Computed values

With r2SCAN+U, we obtain for F4FrNbNiO2 (C2, monoclinic) a mean Bader charge (Fr) of 0.95 e, a mean Bader charge (Ni) of 1.50 e, a mean Bader charge (Nb) of 2.93 e, a mean Bader charge (O) of -1.15 e and a mean Bader charge (F) of -0.77 e.
With r2SCAN meta-GGA, we obtain for ordered LiTaIrGa0.5Al0.5 (P-4m2, tetragonal) a mean Bader charge (Li) of 0.83 e, a mean Bader charge (Ta) of 1.23 e, a mean Bader charge (Ir) of -2.97 e, a mean Bader charge (Ga) of 0.05 e and a mean Bader charge (Al) of 1.76 e.
Calculations on Bi2Cd (C2/m, monoclinic) with r2SCAN+rVV10 yield a mean Bader charge (Cd) of 0.13 e and a mean Bader charge (Bi) of -0.07 e.
With r2SCAN meta-GGA, we obtain for S4Se4V5 (C2/m, monoclinic) a mean Bader charge (V) of 1.45 e, a mean Bader charge (Se) of -0.80 e and a mean Bader charge (S) of -1.02 e.
Calculations on S2Se2Y3 (C2/m, monoclinic) with r2SCAN+rVV10 yield a mean Bader charge (Y) of 1.89 e, a mean Bader charge (Se) of -1.33 e and a mean Bader charge (S) of -1.51 e.
Calculations on Ge3S4Sr (Pm, monoclinic) with r2SCAN meta-GGA yield a mean Bader charge (Sr) of 1.51 e, a mean Bader charge (Ge) of 0.82 e and a mean Bader charge (S) of -0.99 e.
Calculations on Ag2MnTe6V2 (C2/m, monoclinic) with r2SCAN+rVV10 yield a mean Bader charge (Ag) of 0.27 e, a mean Bader charge (Mn) of 0.89 e, a mean Bader charge (V) of 1.14 e and a mean Bader charge (Te) of -0.62 e.
Calculations on Ag3O12Rh4Sr (Im-3, cubic) with r2SCAN meta-GGA yield a mean Bader charge (Ag) of 1.18 e, a mean Bader charge (Sr) of 1.64 e, a mean Bader charge (Rh) of 1.54 e and a mean Bader charge (O) of -0.95 e.